Calculated properties

Calculations on orthorhombic IrO3Sr in Imma, no. 74 with rMGGAC yield an average DOS within approximately ±0.2 eV of the Fermi level of 0.765 states/eV per atom.
Calculations on tetragonal AuPtTiZn in I-4m2, no. 119 with r2SCAN+rVV10 yield an average DOS within approximately ±0.2 eV of the Fermi level of 0.672 states/eV per atom and a Fermi velocity averaged over the Fermi surface of 4.473 10⁵ m/s.